[DFT (PBEsol)] CoRbSe2 (C2/c): density = 4.784 g/cm3, average nearest-neighbor distance = 2.551 Å, cell parameter a = 7.223 Å, lattice parameter b = 11.53 Å, c-axis length = 5.446 Å, lattice angle β of the conventional cell = 112.2 deg
[MACE-MPA-0 (machine-learned potential)] La2O4RbTl (P-6m2): arithmetic mean of the Voigt and Reuss shear moduli = 21.67 GPa, VRH Young's modulus = 58.54 GPa, c11 = 122.0 GPa, c12 = 72.46 GPa, c13 = 28.38 GPa, c33 = 101.3 GPa
[SG4] GaMgSScSe2Te (P1): hole effective mass mh* harmonically averaged over directions = 1.030 mₑ
[HSE06+D3(BJ)] C3H6N10O3 (P1), at 2 GPa: theoretical band gap = 2.17 eV
[DFT (PBEsol)] BaGa2GeO6 (R-3), R-3 order with 33% unlike pairs: relative energy vs. the R-3 ordering with 67% heteroatomic pairs = 76.51 meV atom⁻¹
[PET-MAD-S 1.6 (machine-learned potential)] AsNb9O25 (P4/n), uniaxial [110] strain of +1.5%: cell volume per atom = 13.6 Å³/atom
[r2SCAN meta-GGA] Pd5Ti2Zr (Imm2): ΔEf = -0.67 eV atom⁻¹
[HSE06 hybrid DFT] Cd2InLiSe4 (I-42m): theoretical lowest direct band-gap energy E_dir = 2.098 eV
[r2SCAN+SOC] Cu3Ga2Pd3 (Pmmm): DOS within ~0.2 eV of EF = 0.267 states/eV per atom
[MACE-MPA-0 (machine-learned potential)] Al5Ru6Ta (Cmmm) (remark: without LO-TO splitting): maximum zone-center phonon frequency (no LO-TO splitting) = 333 1/cm
[LAK] Mg4MnSTe4 (I-4): maximum local spin moment = 4.394 μ_B
[rev-vdW-DF2] CdO (Fm-3m): DOS within ~0.4 eV of EF = 0.316 states/eV per atom, arithmetic mean of the Voigt and Reuss shear moduli = 48.28 GPa, VRH Young's modulus = 129.6 GPa, Voigt-Reuss-Hill Poisson ratio ν_VRH = 0.342, polycrystalline longitudinal sound velocity = 5.015 km/s, transverse elastic wave velocity in the polycrystal = 2.458 km/s
[DFT-LDA] CdSe5Sn4 (I4/mmm): cell volume per atom = 25.6 Å³/atom
[DFT (PBEsol)] Zr3Se5Te (R3), -4.5% biaxial strain in the (0001) plane, other dimensions held: DOS within ~0.2 eV of EF = 0.215 states/eV per atom
[r2SCAN+D3(BJ)] CsH2O8P2Sc (P2_1/c), uniaxial [100] strain of +1.5%: static relative permittivity = 7.7
[DFT (PBEsol)] Ga2Ni2Pb (P6_3/mmc): DOS within ~0.2 eV of EF = 0.411 states/eV per atom, c11 = 139.4 GPa, c12 = 92.08 GPa, c13 = 89.88 GPa, c33 = 164.2 GPa, c44 = 70.42 GPa